orthorhombic Li₂SiO₃ (Cmc2₁) / r2SCAN meta-GGA / heat of formation: -2.8 eV per atom; vs experiment: formation enthalpy -1648.1 kJ/mol (298 K)
Ir₄Zn₅, film, in (110) orientation,, approx. thickness: 11 Å, orientation: {100} (parent cubic basis), substitution: Li for outermost Zn / HSE06 hybrid DFT / vacuum work function: 4.5 eV
NbPdZn₂, film, in (110) orientation,, ≈8-Å-thick layer, indices in the ordered crystal's lattice basis / BLYP / vacuum work function: 3.6 eV
monoclinic TiSn₂S₂Se₄ (C2/m), freestanding sheet, 1L / r2SCAN+SOC (remark: doubtful: it includes the strain energy of another functional's geometry) / heat of formation: -0.7 eV per atom
Fe9Co2Pt (P4/mmm), neutral Fe vacancy (next to 4 Co and 10 Fe), 24-atom cell, from the pure elements / optB88-vdW (remark: doubtful: it includes the strain energy of another functional's geometry) / energy of formation: 2.3 eV
monoclinic LaZrTaN₃ (P2₁/m), C_N (4-fold site), substitution level 1/12 / r2SCAN meta-GGA / density of electronic states g(E) within roughly 0.4 eV on either side of the Fermi level: 0.328 states/eV per atom
B2 NiAl, In_Ni, substitution level 1/16 / r2SCAN meta-GGA / lattice constant a: 2.897 Å / ⟨dNN⟩ (dopant site, 8-fold coordination): 2.665 Å / volume change per atom: 3.663 %
ScAl2 (P63/mmc), Ta substituting for Sc, 1 in 12 / DFT (PBEsol) / density of electronic states g(E) within roughly 0.4 eV on either side of the Fermi level: 0.556 states/eV per atom
Mg4Cu2Zn (R-3m), (0001) surface, 14.1 Å film / HSEsol (remark: doubtful: it includes the strain energy of another functional's geometry) / surface energy per unit area: 0.9 J/m²
monoclinic In₇AlAs₅Sb₃ (Pm), In_As× (site 3 of 5), 32-atom supercell / r2SCAN meta-GGA / average outward movement of the atoms coordinating the defect site: 0.119 Å / largest displacement magnitude among host-lattice atoms: 0.156 Å
Pt9Ag5Au (Cm) / PET-OMAD-S (machine-learned potential) / Voigt–Reuss–Hill shear modulus: 56.32 GPa / polycrystalline Young's modulus (Hill): 154.4 GPa / highest Γ-point phonon frequency of the simulation cell: 186.3 1/cm / ΔH_mix relative to Pt₃Au₂ (R3̄m) and Pt₃Ag₂ (R3̄m): -2.770 meV per atom / isotropic Poisson ratio (VRH): 0.371 / longitudinal wave velocity of the polycrystalline aggregate: 3.933 km s⁻¹
monoclinic TaNb₂P₃ (Cm), Pᵢ×, pure-element reservoirs, 48-atom supercell / HSE06 hybrid DFT (remark: doubtful: it includes the strain energy of another functional's geometry) / energy of formation: 3.3 eV